Computed values

At the r2SCAN+rVV10 level, TlDyS2 [R-3m] shows a ΔEf of -1.74 eV/atom. At the DFT-r2SCAN level, Ba2PdAu [P21/m] shows a plasma energy of 3.64 eV, a square root of the mean-square Fermi velocity of 5.27 ×10⁵ m/s, a ρλ of 20.7 ×10⁻¹⁶ Ω m², a lowest plasma frequency ωp of 3.17 eV, a maximum plasma energy ħω_p of 4.07 eV and a figure of merit ρλ along the optimal transport axis of 17.7 ×10⁻¹⁶ Ω m².